First-principles data

A (11-20)-oriented surface of R8 germanium (6.2 Å film, hydrogen-capped) was studied in PBEsol, where its CBM depth below vacuum equals 3.66 eV.
Within PBEsol, a (11-20)-oriented surface of ordered LiTa0.5Nb0.5O3 [R-3, #148] (10.3 Å film) is found to have a CBM depth below vacuum of 3.90 eV.